1. Cu7 In1 O4 in P2/m, #10, [001] axis strained uniaxially by +2%: DFT (PBEsol) E(ε) − E(0) 0.814 meV per atom, uniaxial stress (tension positive) 0.947 GPa